Q: What does r²SCAN on HSE06 geometries give for Co_Ge in rutile GeO2 (space group P42/mnm, no. 136) (charge -2, spin 3/2, about D2h symmetry, nucleus: Ge with 6 O at 1.81 to 1.93 Å, 3.43 Å from the atom with the most spin, mean of 4 alike)?
A: The ⁷³Ge NQCC (eQV_zz/h) is 32.0 MHz and the Voronoi spin population of the atom is 0.002 electrons.